FeSi-type OsSi [P213] / HSE06 (remark: doubtful: two programs disagree under PBEsol) / hole mass (harmonic mean over directions): 0.791 m_e
triclinic Bi4Sb2S2Te7 [P1] / r²SCAN+D3(BJ) / hole mass (harmonic mean over directions): 0.164 m_e
monoclinic CdHgZn2Te3Se [Pm] / PBEsol+D3(BJ) / hole mass (harmonic mean over directions): 0.107 m_e
monoclinic Mg2Zn4Se4TeS [Cm] / PBEsol / hole mass (harmonic mean over directions): 0.332 m_e / shear modulus (Hill average): 22.16 GPa / Young's modulus (Hill average): 58.92 GPa / highest zone-centre vibration of the computed cell: 336.7 cm⁻¹ / median energy of the optical transitions: 5.259 eV / energy of mixing from MgZn2Se2Te and MgZn2Se2S in the Imm2 structure: 8.625 meV/atom
tetragonal HgI2 [I41/amd] / rVV10 / hole mass (harmonic mean over directions): 0.408 m_e [experiment: HgI2 (phase not stated): hole mass = 1.03 m_e (single crystal, in the basal plane, 1.2 K, cyclotron resonance)]
triclinic Zn4Cd6SeSTe8 [P1] / PBEsol / hole mass (harmonic mean over directions): 0.160 m_e / energy of mixing from Zn2Cd3SeTe4 and Zn2Cd3STe4 in the Cm structure: 0.166 meV/atom
Fr3HBrF [C2/m] / PBEsol (remark: doubtful) / hole mass (harmonic mean over directions): 6.360 m_e
rhombohedral LiLuTe2 [R-3m] / r²SCAN+SOC / hole mass (harmonic mean over directions): 0.332 m_e
orthorhombic BaAl2S4 [Cccm] / PBEsol / hole mass (harmonic mean over directions): 0.801 m_e / shear modulus (Hill average): 19.80 GPa / Young's modulus (Hill average): 50.26 GPa / Poisson's ratio (Hill average): 0.269 / longitudinal speed of sound in a polycrystal: 4.542 km/s / transverse speed of sound in a polycrystal: 2.553 km/s
triclinic BaBi2F12 [P-1], sheet, 1 monolayer / r²SCAN+D3(BJ) (remark: doubtful) / hole mass (harmonic mean over directions): 6.924 m_e
orthorhombic K2AuAgO4 [Amm2] / r²SCAN+D3(BJ)-ATM (remark: doubtful) / hole mass (harmonic mean over directions): 2.449 m_e
monoclinic InGa2P2Sb [Cm] / r²SCAN+D4+SOC / hole mass (harmonic mean over directions): 0.131 m_e